bare RuAl(110) surface, surface Ru atom (bonded to 6 Al and 4 Ru, and to Cl of the adsorbate; 0.1 Å above the adsorbate-free surface's top heavy atom; one of 3 alike) beside intact adsorbed MoOCl4, coverage 1.00 per nm² by PBEsol ΔSCF on r2SCAN+rVV10 geometries (remark: its lab check passed, but had no case like this; at best metastable, as a reacted form is lower) => Ru 3d5/2 CLS relative to the substrate component 0.07 eV